DFT results

Calculations on Cd1 Li1 Na1 O4 Ti1 in I-4 (-3% biaxial strain in the (001) plane) with DFT (PBEsol) yield a total energy per atom referenced to zero strain of 3.859 meV per atom and a mean biaxial stress (tension positive) of -1.622 GPa. Calculations on CsAgPo in P4/nmm (+3% biaxial strain in the (001) plane, other dimensions held) with r²SCAN+SOC yield a total energy per atom referenced to zero strain of 7.491 meV per atom and a mean biaxial stress (tension positive) of 0.997 GPa. Calculations on CoAu2CuSn2 in Immm (-1.5% uniaxial strain along [100]) with PET-OMat-S (machine-learned potential) (remark: not the ground state) yield a total energy per atom referenced to zero strain of 0.854 meV per atom and a tension-positive uniaxial stress of -0.994 GPa. With DFT (PBEsol), we obtain for RbCdCl$_3$ (rubidium cadmium trichloride) in P6$_3$/mmc (-1.5% biaxial strain in the (10-10) plane) a total energy per atom referenced to zero strain of 1.424 meV per atom and a mean biaxial stress (tension positive) of -0.554 GPa.